- cubic Fe2CoGe (F-43m): r2SCAN volume 11.5 Å³ per atom
- orthorhombic SiTeS (Pnnn): G0W0@r2SCAN (with r2SCAN's spin-orbit coupling added) calculated least direct gap by G0W0 with spin-orbit coupling 2.33 eV, calculated excess of the least direct gap over the band gap by G0W0 with spin-orbit coupling 0.06 eV
- triclinic Al5V5O20·H2O (P1): r2SCAN electronic permittivity by r2SCAN 2.51
- monoclinic NaAg16Hg6RuSi8O32 (C2): r2SCANh calculated band gap 1.09 eV